Computed values

Calculations on a Ga atom (bonded to 6 O at 1.89 to 2.07 Å) in amorphous In-Ga-O with In:Ga = 1:2 (non-defective cell, melt-quench realization 2) with r2SCAN meta-GGA (remark: such values missed their lab check; a learned potential made the glass) yield a quadrupole coupling C_Q of ⁷¹Ga of -16.1 MHz and a field-gradient asymmetry η of 0.77.
With r2SCAN+rVV10//rev-vdW-DF2, we obtain for Ta(CH₃)F₄(ads) on Al₃Ta(110) with Al termination (remark: the same calculation in rev-vdW-DF2 missed its lab check; some starts fell apart, so it may be short-lived) a formation energy (against Ta(s), CH4(g), HF(g) and H2(g)) of -6.09 eV.
With HSE06 on r2SCAN geometries, we obtain for an O atom (bonded to 4 Zn; 3.76 Å from the defect) at interstitial H (charge +1; as a hydroxyl; nearest metals Zn at 2.4 Å, In at 2.7 Å, In at 2.9 Å, Zn at 2.9 Å and In at 2.9 Å) in non-crystalline InGaZnO₄ (remark: such values missed their lab check; a learned potential made the glass; includes a lasting rearrangement of the glass) a quadrupole coupling C_Q of ¹⁷O of 5.21 MHz.
With transition-state theory with Eckart tunneling on PW6B95-D3(BJ)//ωB97X-D3(BJ), we obtain for the exchange reaction Rh(CH₂CHCH₂)₃(g) + Si₂H₆(g) → RhH(CH₂CHCH₂)₂(g) + CH₂CHCH₂SiH₂SiH₃(g) (remark: not checked against measurements; part of the path wasn't followed, so the barrier may be higher) a log10 of the rate constant in cm³ molecule⁻¹ s⁻¹ (100 °C, high-pressure limit) of -28.4, a log10 of the rate constant in cm³ molecule⁻¹ s⁻¹ (200 °C, high-pressure limit) of -25.5, a log10 of the rate constant in cm³ molecule⁻¹ s⁻¹ (300 °C, high-pressure limit) of -23.6 and a log10 of the rate constant in cm³ molecule⁻¹ s⁻¹ (400 °C, high-pressure limit) of -22.3.
With r2SCAN ΔSCF on r2SCAN+rVV10 geometries, we obtain for an I atom (in HfI3; bonded to Hf; accepting an H bond from N; one of 3 alike) of the adsorbed product of the step N-H* + HfI4 → N-HfI3* + HI on β-Si₃N₄(0001) surface with 6.0 NH₂ and 6.0 NH groups per nm² (coverage 0.67 × 10¹⁴ cm⁻²) (remark: its lab check passed, but had no case like this; the product may have lower forms) a core-level I 3d5/2 binding energy (from the vacuum level of the adsorbate-free surface, calibrated to one measured line) of 622.40 eV.
With ωB97M-V//ωB97X-D3(BJ), we obtain for the gas-phase ion-pair formation e⁻ + SiH3(CF3) → SiH2(CF3)⁺ (rearranged) + H⁻ + e⁻ (remark: not checked against measurements) a thermochemical threshold energy at 0 K of 9.81 eV.
Calculations on Ti-substituted HfO₂ with the tetragonal P42/nmc structure and an Ti cation fraction of 12.5% (epitaxially strained to the (111) plane of the polar phase at 0% biaxial strain, in its own lowest-energy orientation, single Hf₂₈Ti₄O₆₄ SQS) with DFT-LDA (remark: not checked against measurements; the tetragonal cell is distorted, and is tetragonal only on average) yield a mean optical permittivity of 5.35.
With r2SCAN ΔSCF on r2SCAN+rVV10 geometries, we obtain for a surface O atom (bonded to H and Zr; accepting an H bond from O; 0.4 Å above the adsorbate-free surface's top heavy atom) beside intact adsorbed acetic acid on hydroxylated m-ZrO₂(1̄11) slab with 4.5 bridge-bonded OH per nm² of surface (coverage 0.75 × 10¹⁴ cm⁻²) (remark: its lab check passed, but had no case like this; at best metastable, as a reacted form is lower; a bond of the surface opens) a core-level O 1s binding energy (from the vacuum level of the adsorbate-free surface, calibrated to one measured line) of 536.42 eV, a core-level O 1s binding-energy shift (relative to the substrate's own line) of 1.76 eV, an initial-state part of the O 1s shift (relative to the substrate's own line) of 0.47 eV and a final-state (screening) part of the O 1s shift (relative to the substrate's own line) of 1.29 eV.
With r2SCAN+rVV10, we obtain for the band of the rock of SiH3 bonded to Si (mixed with the motion of the slab's own bonds; 4 modes per cell) at the reacting site after the step Si2H6(g) → SiH3* + SiH3* (at the two atoms of one dimer (bare Si and bare Si)) on otherwise H-covered Si(001)-2×1 (2.4 nm² cell) (remark: the product may have lower forms) a share of the named motion in the band of 80 %.
Calculations on the reaction Sc(acac)3* → Sc(CH3C(O)CHC(CH2)O)(acac)2* + H* on Al/Sc-terminated Al3Sc(111) (acac: acetylacetonate) with rev-vdW-DF2 yield a C-H distance in the transition state (breaking bond) of 1.56 Å, a magnitude of the transition state's imaginary frequency (rigid slab) of 909 cm-1, a net Bader charge on the adsorbate in the transition state of -4.01 e and a zero-point correction to the forward barrier of -0.17 eV.
With r2SCAN+rVV10, we obtain for F2 adsorbed on bare RuAl(110) (coverage 1.00 per nm², reacted: split into 2 × F (on Al and Ru), 1 F-F bond opened) a nonlocal dispersion term of the adsorption energy of -0.14 eV.
With RPBE//rev-vdW-DF2, we obtain for atomic Cl adsorbed on Si-terminated C54-TiSi2(111) precovered with 10.3 Cl per nm² (surface cell area 1.36 nm²) (remark: the same calculation in rev-vdW-DF2 missed its lab check on clean surfaces; the surface itself rearranges; the layer rearranges into a lower form than its reference; the layer has a lower arrangement that the search missed; may include a further rebuilding of the surface) an adsorption energy (negative if bound) of -2.12 eV and a change in adsorption energy from the clean surface (positive if weaker) of 0.74 eV.
With rev-vdW-DF2, we obtain for surface-bound NH₂ on PtSi (011) in the b < a < c axis setting, Si-terminated a shortest bond from adsorbate N to surface Si of 1.71 Å and a N-H bond length within the adsorbate of 1.02 Å.
With DFT-LDA, we obtain for yttrium-doped wurtzite Al₀.₇₅Sc₀.₂₅N (8.33% of cation sites) ((0001)-oriented film at -2% epitaxial strain, biaxial, one Al₃₂Sc₁₂Y₄N₄₈ special quasirandom structure, uniform switching through the hexagonal layered (h-BN-type) phase) a spontaneous polarization (half the charge switched along c) of 121.3 μC/cm².
With ωB97M-V//PBE0-D3(BJ), we obtain for gaseous Co(Me-amd)3 (Me-amd: N,N'-dimethylacetamidinato) a ground-state spin multiplicity of 1.
With PW6B95-D3(BJ)//ωB97X-D3(BJ), we obtain for the gas-phase oxidative addition Ir(EtCp) + CH4 → IrH(EtCp)(CH3) (remark: the same calculation in ωB97M-V missed its lab check on transition metals' reaction enthalpies; strong spin-orbit coupling is left out) a reaction enthalpy at 298 K of -209.4 kJ/mol.
Calculations on wurtzite ZnO alloyed with Na and B at 4.17% and 4.17% of the cation sites, respectively (zero stress, one Zn₄₄Na₂B₂O₄₈ special quasirandom structure (SQS), single-domain) with DFT-LDA (remark: not checked against measurements) yield a piezoelectric constant e33 of 1.24 C/m², a piezoelectric constant e31 of -0.63 C/m², a piezoelectric constant e15 of -0.52 C/m² and a piezoelectric constant e31,f of a clamped film of -1.25 C/m².
Calculations on the gas-phase ion-pair formation e⁻ + SiBr(NMe2)3 → SiBr(NMe2)2⁺ + NMe2⁻ + e⁻ with B2GP-PLYP-D3(BJ)//ωB97X-D3(BJ) (remark: not checked against measurements) yield a thermochemical threshold energy at 0 K of 9.39 eV.
Calculations on a W atom (bonded to 2 O at 2.20 to 2.34 Å and 9 W at 2.65 to 3.28 Å; in the electrode's outer plane) in a stack of W(110)–amorphous HfO₂–W(110) junction with O added at an areal density of 6.2 nm⁻² with r2SCAN meta-GGA (remark: one small model of the interface; the stack has a lower, rebuilt form) yield a Bader charge of W (ground state) of 0.31 e.
Calculations on the gas-phase reaction SiF3(NHiPr) → SiF3(NH2) + propene with r2SCAN-D4//PBE0-D3(BJ) (remark: not checked against measurements) yield an activation enthalpy at 298 K (one step) of 268.3 kJ/mol.
With optB88-vdW//rev-vdW-DF2, we obtain for cyclo[CH2CH2CH2CHCH] adsorbed on Si-terminated ZrSi2(021) (axes c < a < b) (remark: the same calculation in rev-vdW-DF2 missed its lab check) an adsorption energy (negative if bound) of -1.29 eV and a formation energy (against CH4(g) and H2(g)) of 3.51 eV.
With r2SCAN+rVV10, we obtain for an isolated Cu adatom on W(110) whose top layer contains Pt at a fraction of 1/4 (remark: the added element's arrangement is assumed) a distance to the nearest W atom (at its lowest site) of 2.47 Å, a height above the clean surface's outermost atom (at its lowest site) of 1.75 Å, a Bader charge (at its lowest site) of -0.11 e and a magnitude of its Hirshfeld spin moment (at its lowest site) of 0.00 μB.
With r2SCAN-D4//ωB97X-D3(BJ), we obtain for gaseous MoCp (name: (cyclopentadienyl)molybdenum) a vertical ionization energy of 6.20 eV and an adiabatic ionization energy of 5.93 eV.
With PBE0-D3(BJ)/SMD//B3LYP-D4, we obtain for the aqueous cleavage of the Ge-S bond of Ge(OH)3-SGeH3 (a cluster model of sulfur-passivated germanium) by acid hydrolysis with H3O⁺ (extra explicit waters: 3, etchant: 1 M, mechanism: associative) (remark: this method missed its lab check; probably too high, as the hydronium must stay beside the bond) a Gibbs energy barrier at 25 °C (largest rise from the reactants or any minimum reached first) of 100.0 kJ/mol and a log10 of the Eyring rate per bond in s⁻¹ (25 °C, 1 mol/L of etchant) of -4.7.
With scalar-relativistic ωB97M-V, we obtain for an isolated pair of neutral C and Ni atoms (lowest electronic state found, relative to the separate atoms) (remark: not checked against measurements) an interaction energy (1.4 Å apart) of -2.183 eV.
Calculations on the etch step (*O)Si(OH)3 + H2O(g) → *OH + Si(OH)4(g) (H2O breaking the last Si-O back bond, with a neighbouring group of the surface as the proton's relay; once the site has reacted with 2 H2O) on α-cristobalite SiO2(101) with 4.9 single silanols per nm² (1.63 nm² cell) with transition-state theory on RPBE//r2SCAN+rVV10 (remark: r2SCAN+rVV10 missed its lab check on barriers) yield a log10 of the rate of crossing the barrier in s⁻¹ (from the gas at 1 Torr, per free site, 25 °C) of -23.2, a log10 of the rate of crossing the barrier in s⁻¹ (from the gas at 1 Torr, per free site, 250 °C) of -13.0, a log10 of the rate of crossing the barrier in s⁻¹ (from the gas at 1 Torr, per free site, 600 °C) of -7.4, a log10 of the rate constant of crossing the barrier in s⁻¹ (from the adsorbed state, 25 °C) of -16.9, a log10 of the rate constant of crossing the barrier in s⁻¹ (from the adsorbed state, 250 °C) of -4.6 and a log10 of the rate constant of crossing the barrier in s⁻¹ (from the adsorbed state, 600 °C) of 1.9.
Calculations on Pt-doped stepped Rh(211) (one substitutional dopant in the top plane) with rev-vdW-DF2 yield a height of Pt above the clean surface's top atoms of 0.05 Å, a displacement of Pt from the lattice site of 0.05 Å, a distance from Pt to the nearest Rh of 2.67 Å, a Bader charge of Pt of -0.30 e and a largest displacement of a host atom of 0.02 Å.
Calculations on Ni(PF₃)₄ on Ni/Si-terminated NiSi(111) with rev-vdW-DF2 (remark: this method missed its lab check) yield an adsorption energy (negative if bound) of -0.53 eV and a formation energy (against Ni(s), HF(g), PH3(g) and H2(g)) of -8.05 eV.
Calculations on an oxygen interstitial defect (Oᵢ) in Mo (Im3̄m, no. 229) (p(H₂O) = p(H₂) = 1 bar, assuming no compound formation) with PBEsol on rescaled r2SCAN geometries (remark: the same calculation in r2SCAN missed its lab check on heats of solution) yield a log10 of the solubility in O atoms per host atom (100 °C) of -30.4, a log10 of the solubility in O atoms per host atom (400 °C) of -17.1 and a log10 of the solubility in O atoms per host atom (800 °C) of -10.7.
With r2SCAN on PBEsol geometries, we obtain for a random distribution of vanadium vacancies in Al₃V (I4/mmm, no. 139) (D0₂₂ structure, 6.2 defects per 100 lattice sites, i.e. 25% of the V sublattice) a rough share of the projected density of states at the Fermi level (on Al) of 20 % and a rough share of the projected density of states at the Fermi level (on V) of 80 %.
Calculations on an isolated pair of neutral Sc and Hg atoms (lowest electronic state found) with scalar-relativistic r2SCAN yield a highest occupied orbital energy (1.3 Å apart) of -3.25 eV, a highest occupied orbital energy (1.4 Å apart) of -3.27 eV, a highest occupied orbital energy (1.5 Å apart) of -3.16 eV, a highest occupied orbital energy (1.6 Å apart) of -4.03 eV, a highest occupied orbital energy (1.8 Å apart) of -3.74 eV and a highest occupied orbital energy (2 Å apart) of -3.58 eV.
Calculations on a lanthanum substitutional on yttrium (LaY) in rhombohedral YOF with r2SCAN meta-GGA yield a unpaired electrons (charge +3) of 1, a unpaired electrons (charge +2) of 0.0, a unpaired electrons (charge +1) of 1, a unpaired electrons (charge 0) of 0.0 and a unpaired electrons (charge -1) of 1.